Crystal & Symmetry & Functional & Result \\
\hline
Nb$_{4}$GaC$_{2}$ & Cmcm, orthorhombic & r²SCAN & London penetration depth without defects in r2SCAN, with any correction for spin-orbit coupling 72 nm; coherence length without defects in r2SCAN, with any correction for spin-orbit coupling 492 nm; product of λ and the phonons' mean square energy in r2SCAN, with any correction for spin-orbit coupling 529 meV²; logarithmic mean energy of the phonons that couple in r2SCAN, with any correction for spin-orbit coupling 24.2 meV \\
Sc$_{11}$Nb$_{3}$O$_{24}$ & P1, triclinic & HSE06, of the electrons alone, at long wavelengths & birefringence 0.053; refractive index 2.104 \\